compound  symmetry  functional  remark  result  measured
(100) BaPd₅Si₂ surface  Immm  DFT-r2SCAN  -  surface energy per unit area 1.08 J m⁻²  -
MgFeCrO4  Imma  the RPA on the spins' coupling (on r²SCAN+U's orbitals)  -  E_AFM − E_FM (RPA) -33 meV per magnetic atom  -
SrMgP₂O₇  P2₁/c  DFT-r2SCAN  -  net magnetic moment μ 0.00 μ_B/atom  -
(211) D03 TaW₃ surface  -  DFT-r2SCAN  -  vacuum work function 4.18 eV  -
Ti₄MnRu₃  P4/mmm  DFT-r2SCAN  -  E_form -0.66 eV per atom  -
Zr₂AlN MAX phase  -  DFT-PBEsol  -  crystal density 5.77 g/cm3; decomposition energy (negative if stable) 26 meV/atom; density of states at the Fermi energy 0.39 per eV per atom  -
Sr6P3N  R-3  DFT-HSE06  -  calculated band gap 1.55 eV  -
Tl₂HgSiSe₄  I4̄2m  DFT-HSE06  -  calculated direct gap E_g^dir 1.43 eV  -
Al2AsP  P-4m2  DFT-HSE06  -  calculated band gap 1.91 eV  -
MgO  -  DFT-HSE06  -  calculated direct gap E_g^dir 6.54 eV  band gap 7.77 eV
ScNbFe₄  F4̄3m  DFT-r2SCAN  -  cell volume per atom 14.1 Å^3/atom  -
SmYS₂  R3̄m  DFT-r2SCAN  4f levels left out  calculated band gap 0.00 eV  -